DFT results

Crystal, Space group, System, Theory, Remark, Result, expt.
Ti2Ga5(100) slab, P4/mbm, film thickness 13.6 Å, GGA-PBEsol, -, E_vac − E_F 3.90 eV, -
BaSrTe2, P4/mmm, "point defect V(Ba)^0, 32-atom host supercell, chemical potentials taken from the elemental phases", r²SCAN, -, E_f 6.72 eV, -
HfZr2TaS8, C2/m, "point defect P(S) (site 3 of 4), substituted fraction x = 1/16", rVV10, -, substitutional energy 2.40 eV, -
Ca3Pt2In3, P31m, "point defect Pd(Pt), substituted fraction x = 1/6", r²SCAN+rVV10+SOC, -, substitutional energy 0.31 eV, -
CaIrGaAl, R3m, "point defect V(Ga)^0, 52 atoms/cell", AM05, -, electronic density of states near the Fermi level (within about 0.4 eV) 0.438 states/eV per atom, -
Cd2Zn3STe4, Cm, "point defect H(i)^0, 40 atoms/cell", HSE, -, theoretical widest band gap in the vicinity of the Fermi level 0.736 eV; theoretical HOMO-LUMO gap 0.000 eV, -
Mg2CdS2Se, Cmc21, -, r²SCAN, -, average volume per atom 24.6 A^3/atom, -
tiemannite (HgSe), -, "point defect Tl(Hg), substituted fraction x = 1/16", HSE, -, theoretical widest band gap in the vicinity of the Fermi level 0.215 eV; theoretical HOMO-LUMO gap 0.000 eV, undoped HgSe (F-43m): band gap 0.0 eV (zero-gap material)
W2S3Te, -, "point defect Nb(W) (next to 5 S and 1 Te) in a sheet, substituted fraction x = 1/12", r²SCAN+rVV10, -, substitutional energy -0.91 eV, -
MgSc4PtCu2(10-10) slab, R-3m, film thickness 5.4 Å, GGA-PBEsol, -, E_vac − E_F 3.39 eV, -
Y5AgIn4, P4/mmm, "point defect Cd(In) (14-fold site), substituted fraction x = 1/16", r²SCAN, -, a 3.608 Å; unit-cell edge length c 19.95 Å; mean distance between the dopant and its 14 nearest neighbours 3.447 Å; change in cell volume per atom -0.026 %, -
GaAl2BP4, Amm2, "point defect Pb(Al), substituted fraction x = 1/8", LDA, doubtful: it includes the strain energy of another functional's geometry, substitutional energy 2.62 eV, -